Crystal	Symmetry	System	Method	Result
tetragonal ordered Zr0.25Ti0.75Au	P4mm, tetragonal	point defect Nb_Zr, 1-in-4 replacement	r2SCAN+SOC	substitution energy E_sub 0.64 eV
orthorhombic ordered Cd0.25Hg0.75S0.25Se0.75	Amm2, orthorhombic	-	DFT (PBEsol)	mean atomic volume 27.9 Å³ per atom
Sc10Ge3Te3	P31m	As substituting for Ge, 1 in 9	vdW-DF3-opt1	electronic density of states near the Fermi level (within about 0.4 eV) 0.829 states/eV per atom
o-SiP2	Pnma, orthorhombic	isolated sheet, layer count 2	r2SCAN+D3(BJ)	ionisation energy 5.79 eV
trigonal Rb5KAsBi	P3m1, trigonal	-	DFT (r2SCAN)	enthalpy of mixing ΔH_mix from the P-6m2 end members K6AsBi and Rb6AsBi 7.666 meV/atom
TiBrI2	Amm2	-	r2SCAN+D3(BJ)	unit-cell parameter a 6.274 Å; b-axis lattice constant 12.04 Å; c-axis lattice parameter 7.111 Å
tetragonal Ru-Ni-Al compound Ru4NiAl5	P4/mmm, tetragonal	(1 0 1)-oriented surface, 11.7 Å thick	DFT (LDA)	electronic density of states near the Fermi level (within about 0.2 eV) 0.728 states/eV per atom
PtZnAg7	Imm2	-	DFT (LDA)	electronic density of states near the Fermi level (within about 0.4 eV) 0.252 states/eV per atom